{"compound": "thermal ALD of PtSi on Si-terminated PtSi(011) (axes b < a < c) from Pt(CH3)2(cod), then SiH3N(CH3)2", "system": "doses: 10 Pa for 2 s then 100 Pa for 10 s, with 5 s purges, cod: 1,5-cyclooctadiene", "method": "a mean-field microkinetic model on rev-vdW-DF2 (worse than guessing on published processes)", "remark": "this model missed its lab check; growth from the precursor alone may be false; the model has no sink for the precursor's carbon, so any that stays limits growth; saturation is unsure, as dense layers rebuild the surface; no growth of PtSi; that may be false, as this functional puts deposition too far uphill", "net Pt growth per cycle at 200 °C [atoms/nm²]": 0.00, "net Si growth per cycle at 200 °C [atoms/nm²]": 0.00}
{"compound": "GaN (gallium(III) nitride)", "system": "F interstitial paired with Li at the Ga position, charge -2, spin 1/2, about Cs symmetry, nucleus: Li with 1 F at 1.76 Å and 3 N at 2.01 to 2.06 Å, part of the defect, 2.87 Å from the atom with the most spin", "method": "r2SCAN on HSE06 geometries", "⁷Li isotropic hyperfine coupling constant [MHz]": -1.09, "dipolar HFCC A_dip of ⁷Li (A∥ = A_iso + 2A_dip) [MHz]": 1.28, "quadrupole coupling constant χ(⁷Li) [MHz]": -0.30, "net spin within the atom's Voronoi cell [electrons]": 0.001}
{"compound": "cubic scandia", "space_group": "Ia-3", "system": "diffusion of interstitial Zr, path: the lowest for long-range travel, charge +4", "method": "hybrid DFT (HSE06)", "remark": "not checked against measurements", "lowest eigenvalue of the saddle-point elastic dipole tensor relative to the orientation-averaged ground state (positive for lattice expansion) [eV]": 4.2, "intermediate principal value of the saddle-point elastic dipole tensor relative to the orientation-averaged ground state (positive = expansive) [eV]": 11.9, "largest principal value of the saddle-point elastic dipole tensor relative to the orientationally averaged ground-state dipole tensor (positive for lattice expansion) [eV]": 13.1}
{"compound": "cubic NiSi2 (nickel disilicide)", "space_group": "Fm-3m", "system": "Zn diffusion via vacancies, on the Si sublattice, in a pair with one Si vacancy", "method": "DFT (r2SCAN)", "remark": "not checked against measurements; an upper bound; activation energies built on it missed their lab check", "activation energy for migration in three dimensions [eV]": 1.43, "highest saddle-point energy for solute jumps, relative to the most stable solute–vacancy pair [eV]": 1.03}